First-principles data

crystal & symmetry & system & functional & result \\
\hline
monoclinic TaNb5AsP5 & Cm, monoclinic & strained +2.25% in shear between [001] and [010] & PET-MAD-S 1.6 (machine-learned potential) & strain energy per atom 3.986 meV per atom; shear stress σ_s 3.529 GPa \\
FeCoW2O8 & P2 & +1% biaxial strain in the (001) plane & MACE-MPA-0 (machine-learned potential) & strain energy per atom 1.433 meV per atom; direction-averaged in-plane stress σ_ip (positive for tension) 1.918 GPa \\
rhombohedral ScAlO3 & R3c, rhombohedral & uniaxial ε_[0001] = -3.6%, ε_⊥ = 0 & rigid-ion Morse (force field) & strain energy per atom 12.98 meV per atom; tension-positive uniaxial stress -11.78 GPa \\
GeBiSbTe4 & - & nanosheet, uniaxially strained in-plane by +2%, normal to a shortest lattice vector, remaining dimensions unchanged & GGA-PBE & strain energy per atom 2.144 meV per atom; uniaxial stress (tension positive) 1.593 N/m \\
monoclinic Mo2S3Se & C2/m, monoclinic & +1.6% equibiaxial strain in (100), other strain components zero & PET-MAD-S 1.6+D3(BJ) (machine-learned potential) & strain energy per atom 7.034 meV per atom; direction-averaged in-plane stress σ_ip (positive for tension) 3.659 GPa \\
beta-NiAl & - & strained +1.5% in shear between [110] and [001] & MEAM (force field) & strain energy per atom 1.024 meV per atom; shear stress σ_s 1.839 GPa \\
cubic GeSi7 & P-43m, cubic & -3.6% equibiaxial strain in (001), other strain components zero & Tersoff (force field) & strain energy per atom 37.86 meV per atom; direction-averaged in-plane stress σ_ip (positive for tension) -8.932 GPa \\
w-BN & P63mc, hexagonal & +2% uniaxial strain parallel to [0001] & SevenNet-l3i5 (machine-learned potential) & strain energy per atom 5.598 meV per atom; tension-positive uniaxial stress 14.86 GPa \\